Computed values

Sc3Ru2IrAl3 (space group P-62m) by DFT-LDA -> density of electronic states g(E) within roughly 0.2 eV on either side of the Fermi level 0.735 states/eV per atom
YZn₂Ga(10-10) surface (space group P6₃/mmc, #194), slab thickness = 7.4 Å by DFT (PBEsol) -> density of electronic states g(E) within roughly 0.2 eV on either side of the Fermi level 0.499 states/eV per atom
ZrIr2In (space group I4/mmm), (100) surface, 8.6 Å film by DFT (PBEsol) -> density of electronic states g(E) within roughly 0.2 eV on either side of the Fermi level 0.490 states/eV per atom
fluorite-type purple plague(311) surface, slab thickness = 16.3 Å by HSE06 hybrid DFT -> density of electronic states g(E) within roughly 0.2 eV on either side of the Fermi level 0.345 states/eV per atom
Be2Ru (space group P63/mmc), (10-10) surface, 7.5 Å film by DFT-LDA -> density of electronic states g(E) within roughly 0.2 eV on either side of the Fermi level 0.736 states/eV per atom
Tm2Ni2Al (space group Immm), (100) surface, 4.1 Å film by DFT (PBEsol) -> density of electronic states g(E) within roughly 0.2 eV on either side of the Fermi level 3.637 states/eV per atom, electron spin polarization in an energy window around EF -86.44 %, largest atomic spin magnetic moment 1.314 μB
MoCoNi₂Si₅(100) surface (space group Imm2, #44), slab thickness = 5.7 Å by r2SCAN meta-GGA -> density of electronic states g(E) within roughly 0.2 eV on either side of the Fermi level 0.371 states/eV per atom
Fe₃AlGe, (10-11) thin film, thickness ≈ 8 Å, indices referred to the ordered cell, In substituted for the outermost Al by HSE06 hybrid DFT -> density of electronic states g(E) within roughly 0.2 eV on either side of the Fermi level 0.434 states/eV per atom, electron spin polarization in an energy window around EF -8.13 %, largest atomic spin magnetic moment 2.886 μB
Ti₂Te(101) surface (space group I4/mmm, #139), slab thickness = 13.0 Å by DFT (PBEsol) -> density of electronic states g(E) within roughly 0.2 eV on either side of the Fermi level 1.320 states/eV per atom
Mg₂Rh₃In(110) surface (space group P4/mmm, #123), slab thickness = 8.9 Å by r2SCAN meta-GGA -> density of electronic states g(E) within roughly 0.2 eV on either side of the Fermi level 0.518 states/eV per atom
V4Ni2P3 (space group Amm2), (010) surface, 10.5 Å film by r2SCAN meta-GGA -> density of electronic states g(E) within roughly 0.2 eV on either side of the Fermi level 0.795 states/eV per atom
TaMoS₃Se (space group Cm, #8), 2D form, 1L by HSE06+D3(BJ) -> density of electronic states g(E) within roughly 0.2 eV on either side of the Fermi level 0.315 states/eV per atom
Ta₂Mo (space group I4/mmm, #139) by r2SCAN+SOC -> density of electronic states g(E) within roughly 0.2 eV on either side of the Fermi level 0.919 states/eV per atom, ⟨vF⟩ 4.818 10⁵ m/s
TiV3 (space group Cmcm), (001) surface, 4.2 Å film by vdW-DF-C09 -> density of electronic states g(E) within roughly 0.2 eV on either side of the Fermi level 1.123 states/eV per atom
Nb₅S₄(101) surface (space group I4/m, #87), slab thickness = 12.5 Å by r2SCAN+SOC -> density of electronic states g(E) within roughly 0.2 eV on either side of the Fermi level 0.539 states/eV per atom
Ag3Cu2Al3 (space group R3m), (11-20) surface, 4.2 Å film by HSE06 hybrid DFT (remark: doubtful) -> density of electronic states g(E) within roughly 0.2 eV on either side of the Fermi level 0.308 states/eV per atom